Calculated properties

LaYGeN2O2 [P3m1, trigonal] was studied in MS-B86bl, where its formation energy equals -1.68 eV per atom.

MgZnO2 [P3m1] was studied in PBEsol+D3(BJ) (remark: doubtful: it includes the strain energy of another functional's geometry), where its formation energy equals -2.08 eV per atom.

Within DFT-PBEsol, Ga4AlAsSb4 [Imm2, orthorhombic] is found to have a formation energy of -0.14 eV per atom.

Within DFT (LDA), TaV2Mo2Si10 [I4/mmm, tetragonal] (remark: doubtful: it includes the strain energy of another functional's geometry) is found to have a formation energy of -0.54 eV per atom.

Within MACE-MPA-0 (machine-learned potential), BaBi2Sc2O7 [R32, rhombohedral] is found to have a formation energy of -2.48 eV per atom.

Within SCAN, Ge2SnS2Te [P3m1, trigonal] (remark: doubtful: it includes the strain energy of another functional's geometry) is found to have a formation energy of -0.18 eV per atom.

Within DFT-r2SCAN, Ag4Ga4S6TeSe [P1] is found to have a formation energy of -0.57 eV per atom.

TaCr2Ga [P4/mmm] was studied in PET-OMat-S (machine-learned potential), where its formation energy equals 0.00 eV per atom.